Compound; Space group; Case; Method; Lattice constant a [Å]; Mean distance from the doped site to its 8 nearest neighbours [Å]; Change in volume per atom [%]
B2 RuAl; Pm-3m; Gd substituting for Ru, 12.5% Gd; DFT-PBEsol; 3.046; 2.834; 7.251